- LuAlB4 (space group Pbam), r2SCAN structure, axes c < a < b: LAK mean Fermi velocity 8.15 ×10⁵ m/s
- Y5Ir2 (space group C2/c), r2SCAN structure, axes b < c < a: LAK mean Fermi velocity 2.10 ×10⁵ m/s
- Cd1 Ru1 Y4 (space group F-43m, no. 216), r²SCAN geometry: PBEsol mean Fermi velocity 1.11 ×10⁵ m/s
- Be5 Pd1 (space group F-43m, no. 216), r²SCAN geometry: HSE06 mean Fermi velocity 5.76 ×10⁵ m/s
- alpha-gold monoselenide (space group C2/m, no. 12), relaxed using the r2SCAN functional, b the shortest axis and a the longest: LAK (remark: without dispersion, so weakly bound layers or chains may lie too far apart; its Fermi surface is small, so slight doping could change this greatly) mean Fermi velocity 3.90 ×10⁵ m/s
- MgZn2-type KNa2, r²SCAN geometry: r2SCAN (remark: a lower, magnetic state may exist) mean Fermi velocity 7.53 ×10⁵ m/s
- ZrAs2 (space group Pnma), r2SCAN structure, axes b < a < c: LAK mean Fermi velocity 4.97 ×10⁵ m/s
- CsCl-type LaZn, r²SCAN geometry: HSE06 (remark: the lattice has imaginary phonons at 295 K in one or more functionals) mean Fermi velocity 6.06 ×10⁵ m/s
- Lu1 Sn2 (space group Cmcm, no. 63), r²SCAN geometry, c < a < b setting: PBEsol mean Fermi velocity 8.48 ×10⁵ m/s
- Y3Rh3Ga8 (space group Immm), r2SCAN structure, axes a < b < c: LAK mean Fermi velocity 4.07 ×10⁵ m/s
- Ba1 Pt5 (space group P6/mmm, no. 191), r²SCAN geometry: r2SCAN with spin–orbit coupling mean Fermi velocity 4.87 ×10⁵ m/s
- As2 Sc3 (space group Pnma, no. 62), r2SCAN-relaxed structure, b < a < c: LAK mean Fermi velocity 2.28 ×10⁵ m/s
- L21 ScAu2In, r²SCAN geometry: PBEsol mean Fermi velocity 8.08 ×10⁵ m/s
- BaAu2 (space group P6/mmm), r2SCAN structure: LAK mean Fermi velocity 8.66 ×10⁵ m/s
- 1T-Nb2CS2 (space group P-3m1, no. 164), r²SCAN geometry: r2SCAN with spin–orbit coupling (remark: without dispersion, so weakly bound layers or chains may lie too far apart) mean Fermi velocity 5.92 ×10⁵ m/s
- Ag1 Lu1 Sn1 (space group P-62m, no. 189), r²SCAN geometry: HSE06 mean Fermi velocity 5.65 ×10⁵ m/s
- Ge2 Mg1 Y2 (space group P4/mbm, no. 127), r²SCAN geometry: LAK mean Fermi velocity 5.42 ×10⁵ m/s
- Ca2 Ge1 Pt2 (space group C2/c, no. 15), relaxed using the r2SCAN functional, b the shortest axis and a the longest: r2SCAN with spin–orbit coupling mean Fermi velocity 4.48 ×10⁵ m/s
- Hf5Ge3 (space group P63/mcm), r2SCAN structure: r2SCAN mean Fermi velocity 4.55 ×10⁵ m/s
- Li1 Sn1 (space group P2/m, no. 10), r2SCAN-relaxed structure, b < a < c: r2SCAN mean Fermi velocity 12.0 ×10⁵ m/s
- Ca1 Pb1 (space group P4/mmm, no. 123), r²SCAN geometry: PBEsol (remark: the lattice has imaginary phonons at 295 K in one or more functionals) mean Fermi velocity 11.3 ×10⁵ m/s
- Bi2 Cu1 Zr6 (space group P-62m, no. 189), r²SCAN geometry: PBEsol mean Fermi velocity 2.72 ×10⁵ m/s
- BaPd2Bi2 (space group P21/m), r2SCAN structure, axes b < a < c: PBEsol (remark: without dispersion, so weakly bound layers or chains may lie too far apart) mean Fermi velocity 5.55 ×10⁵ m/s
- Ge1 La1 Ru1 (space group P4/nmm, no. 129), r²SCAN geometry: PBEsol mean Fermi velocity 3.36 ×10⁵ m/s